{"formula": "AlB2-type MgB2", "sg": "P6/mmm", "case": "-3% uniaxial strain along [11-20]", "xc": "PET-OMAD-S (machine-learned potential)", "energy relative to the unstrained cell [meV/atom]": 11.38, "uniaxial stress, positive in tension [GPa]": -12.36}
{"formula": "Ti5Co intermetallic", "sg": "No. 123", "xc": "r²SCAN", "spin polarisation near the Fermi level [%]": 1.20, "largest spin moment on one atom [μB]": 1.208}
{"formula": "Hf3S4Se2", "sg": "No. 8", "xc": "HSE", "calculated band gap [eV]": 1.55}
{"formula": "BaCrNiAs2", "sg": "I-4m2", "xc": "HSE", "remark": "doubtful", "density of states within about 0.2 eV of the Fermi level [states/eV per atom]": 0.187, "spin polarisation near the Fermi level [%]": 100, "largest spin moment on one atom [μB]": 3.335}
{"formula": "MgNi2In intermetallic", "sg": "No. 123", "xc": "PET-OMat-S (machine-learned potential)", "volume [Å³/atom]": 14.7}
{"formula": "LuIn2AuO6", "sg": "P-1", "xc": "MACE-MPA-0 (machine-learned potential)", "bulk modulus [GPa]": 142}
{"formula": "Zn4SSeTe2", "sg": "R3m", "xc": "HSE", "calculated band gap [eV]": 1.38}
{"formula": "NbW2Mo intermetallic", "sg": "No. 216", "xc": "PET-OMAD-S (machine-learned potential)", "shear modulus (Hill average) [GPa]": 94.31, "Young's modulus (Hill average) [GPa]": 251.4, "elastic constant C11 [GPa]": 397.8, "elastic constant C12 [GPa]": 177.2, "elastic constant C44 [GPa]": 84.94, "Poisson's ratio (Hill average)": 0.333}
{"formula": "Pt2CuAl5", "sg": "Pm", "case": "on the lattice of Ni2CuAl5", "xc": "BEEF-vdW", "density of states within about 0.2 eV of the Fermi level [states/eV per atom]": 0.294}
{"formula": "titanium vanadium germanide TiVGe", "sg": "No. 129", "xc": "PBEsol+DMFT", "largest lasting moment of a d shell in the paramagnet [μB]": 0.177, "largest instantaneous moment of a d shell [μB]": 1.848, "mass enhancement of the quasiparticles": 1.239}
{"formula": "titanium iridium bismuth antimonide Ti2Ir2BiSb", "sg": "No. 115", "xc": "LDA (VWN)", "hole mass (harmonic mean over directions) [m_e]": 0.489}
{"formula": "cesium cadmium zinc oxide Cs2CdZn2O4", "sg": "No. 12", "xc": "DFT-LDA", "mean electron mass [m_e]": 0.32}
{"formula": "Cs2Ga2BiAsO", "sg": "Cm", "xc": "HSE", "volume [Å³/atom]": 30.1}
{"formula": "PtSi4C4Sn", "sg": "No. 156", "case": "biaxially strained by +1.5% in the (11-20) plane", "xc": "PET-OMat-S (machine-learned potential)", "lowest optical phonon at the zone centre (negative if imaginary) [cm⁻¹]": 53.51}
{"formula": "LuYSbTe", "sg": "No. 12", "xc": "HSE", "bulk modulus [GPa]": 65}
{"formula": "Ti2N (dititanium nitride)", "sg": "No. 166", "case": "in the Hf2N lattice", "xc": "GGA-PBEsol", "mean distance to the nearest neighbour [Å]": 2.133, "mean distance from the Ti site to its 3 nearest neighbours [Å]": 2.133}